First-principles data

crystal	space group	system	functional	remark	γ_surf [J/m²]
Sc4V6C9	P2/m	(10-1) surface	r²SCAN	-	1.92
(301) orthorhombic lanthanum rhodate surface	-	-	r²SCAN	may be polar	1.60
(112) TiW2B4 surface	P4_2/mmc	-	r²SCAN	-	2.52
AlTiN2	P4/mmm	(110) surface	r²SCAN	-	1.42
(001) Ca7Sc2O10 surface	Cmcm	-	r²SCAN	-	0.98
(100) NaSr3O3F surface	I-43m	-	PBEsol	-	0.47
(211) pyrochlore gadolinium ruthenate surface	-	-	r²SCAN	may be polar	1.68
TlAgMgHgSe4	I-4	(101) surface	r²SCAN	-	0.36
(100) GdAg11AlAs3Se16 surface	Pm	-	r2SCAN+rVV10	perhaps lowered by a distortion	0.38
(100) HfTaC2 surface	Fd-3m	-	r²SCAN	-	1.79
(201) potassium trichlorostannate surface	Pna2_1	-	r2SCAN+rVV10	-	0.21
(101) LaNiPdP2 surface	P4/nmm	no spin	r²SCAN	-	1.16